Simulation summary

TaPd5 (Cmmm) by DFT (PBEsol) → density of states within about 0.2 eV of the Fermi level 0.523 states/eV per atom, shear modulus (Hill average) 89.65 GPa, Young's modulus (Hill average) 236.4 GPa, Poisson's ratio (Hill average) 0.318, longitudinal speed of sound in a polycrystal 5.033 km/s, transverse speed of sound in a polycrystal 2.598 km/s
Mg5SSeTe3 (R3m) by MACE-MPA-0 (machine-learned potential) → formation energy -1.0 eV/atom